Computed values

GeSi3O8 in C2 was studied in LAK, where its hole effective mass mh* harmonically averaged over directions equals 2.442 m0.
Al2SeS in P-6m2 was studied in DFT-LDA, where its hole effective mass mh* harmonically averaged over directions equals 0.465 m0, its modulus of rigidity (Hill average) equals 20.67 GPa, its E_VRH equals 51.74 GPa, its C11 equals 105.7 GPa and its C12 equals 27.97 GPa.
PbHg5S6 in Pm was studied in DFT (PBE) (remark: doubtful), where its hole effective mass mh* harmonically averaged over directions equals 1.288 m0.
anatase titanium dioxide in I41/amd ((110) biaxial strain, ε = +1%) was studied in GFN1-xTB (tight binding) (remark: doubtful), where its hole effective mass mh* harmonically averaged over directions equals 1.239 m0. In the lab, unstrained TiO2 (anatase, I41/amd) shows a hole mass of 0.8 m_e (298 K).
Hf3ZrO8 in Pmm2 ((100) biaxial strain, ε = -1.2%) was studied in DFT (PBE) (remark: doubtful), where its hole effective mass mh* harmonically averaged over directions equals 1.221 m0.
Within DFT (PBE), Pb2ZrSnO6 in R3m (remark: doubtful) is found to have a hole effective mass mh* harmonically averaged over directions of 1.820 m0.
Within r2SCAN meta-GGA, an ultrathin sheet of WMoS3Se (uniaxial strain εyy = +1.6%, y in-plane and ⊥ shortest lattice vector) is found to have a hole effective mass mh* harmonically averaged over directions of 2.301 m0, an E_strained − E_unstrained of 2.926 meV atom⁻¹ and an in-plane uniaxial stress (+ tensile, − compressive) of 2.020 N/m.
RbLiF2 in C2/c (+2.4% uniaxial strain along [100]) was studied in PBE+D3(BJ) (remark: doubtful), where its hole effective mass mh* harmonically averaged over directions equals 6.088 m0.